First-principles data

[HSE06] Ba2SeH2 (space group #164): formation energy = -1.24 eV/atom
[HSE06] ordered BaSe0.6S0.2Te0.2 (space group #44): formation energy = -2.23 eV/atom
[HSE06] Cs2CdGeS4 (space group I-4): formation energy = -0.93 eV/atom
[HSE06] ordered CaAl0.25Ga0.75AsO (space group #8): formation energy = -1.77 eV/atom
[PBEsol] RuRh3 (space group #123): formation energy = 0.01 eV/atom
[r2SCAN+SOC] Ca3Pt4Si2 (space group #12): formation energy = -0.98 eV/atom
[HSE06] CsNaPH (space group P3m1): formation energy = -0.37 eV/atom
[r2SCAN+SOC] Zr2Pt3Si4 (space group #64) (remark: doubtful: it includes the strain energy of another functional's geometry): formation energy = -0.89 eV/atom
[PET-MAD-S 1.6 (machine-learned potential)] TiNb2Mo3 (space group Amm2): formation energy = -0.08 eV/atom
[r2SCAN] Si8SeS3 (space group Cm) (remark: doubtful: it includes the strain energy of another functional's geometry): formation energy = -0.26 eV/atom
[LDA] CsTaP2O8 (space group #12) (remark: doubtful: it includes the strain energy of another functional's geometry): formation energy = -2.76 eV/atom
[PET-MAD-S 1.6 (machine-learned potential)] ordered Sc2Te2.25Se0.75 (space group #6): formation energy = -1.43 eV/atom
[r2SCAN+rVV10] BaCaCdAs2 (space group #36): formation energy = -1.19 eV/atom
[r2SCAN+SOC] Rh3Sn (space group #194): formation energy = -0.26 eV/atom
[PET-OMAD-S (machine-learned potential)] ordered Mg0.5Hg0.5S (space group #31): formation energy = -0.80 eV/atom
[r2SCAN] Pd4Si (space group P4/nbm): formation energy = -0.46 eV/atom
[MACE-MPA-0 (machine-learned potential)] PrCu2Si2 (space group #139): formation energy = -0.59 eV/atom
[rev-vdW-DF2] Sb2TeSe4 (space group #12): formation energy = -0.10 eV/atom
[r2SCAN+D3(BJ)] RhNi3Se8 (space group P-3m1), sheet, 1 layer: formation energy = -0.23 eV/atom
[HSE06] ordered In0.5Ga1.5NSb (space group #5): formation energy = -0.02 eV/atom
[optB86b-vdW] WReSe4 (space group #59), two-dimensional structure, 1-layer slab (remark: doubtful: it includes the strain energy of another functional's geometry): formation energy = -0.25 eV/atom
[r2SCAN] AgSbO2 (space group #11): formation energy = -0.97 eV/atom
[rVV10] ordered ScOCl0.5Br0.5 (space group #25): formation energy = -3.10 eV/atom
[PBEsol] HfNb7C6Si2 (space group #156): formation energy = -0.67 eV/atom
[SevenNet-0 (machine-learned potential)] MnCo5Ni4 (space group Pmmm): formation energy = 0.03 eV/atom
[PET-OMat-S (machine-learned potential)] Nb4Mo2SiGe3 (space group Amm2): formation energy = -0.35 eV/atom
[optB88-vdW] BaCu2Si (space group P63/mmc) (remark: doubtful: it includes the strain energy of another functional's geometry): formation energy = -0.24 eV/atom
[HSE06] CsRbAuP (space group Ama2): formation energy = -0.47 eV/atom
[PET-MAD-S 1.6 (machine-learned potential)] HfTi2Ir2PdZnIn2 (space group #38): formation energy = -0.63 eV/atom
[r2SCAN+D3(BJ)] AsSeCl (space group #186): formation energy = -0.43 eV/atom
[r2SCAN+rVV10] ordered PbS0.5Se0.5 (space group #69) (remark: doubtful: it includes the strain energy of another functional's geometry): formation energy = -0.71 eV/atom
[r2SCAN+SOC] CaZr5N6 (space group #12) (remark: doubtful: it includes the strain energy of another functional's geometry): formation energy = -1.89 eV/atom